Within DFT (PBEsol), the band of the rock of CH3 bonded to Ga (the 3rd highest in wavenumber of 3 such; one mode per cell) at the reacting site after the step GaMe3 → GaMe2* + Me* on bare iridium (111) substrate (1.0 nm² cell) (remark: not checked against measurements; the product may have lower forms) is found to have an IR band intensity per simulation cell (electric field along the surface normal) of 0.0 km/mol.

Within r²SCAN+rVV10, C2H4 on clean β-Ga2O3(010) (coverage 0.73 per nm², intact) (remark: the surface is metastable, as it has a lower form; a bond of the surface opens) is found to have a closest bonding distance of adsorbate C to surface Ga of 1.98 Å, a closest bonding distance of adsorbate C to surface O of 1.47 Å, a largest change in carbon-carbon bond length on adsorption of 0.200 Å and a largest change in C-H bond length on adsorption of 0.015 Å.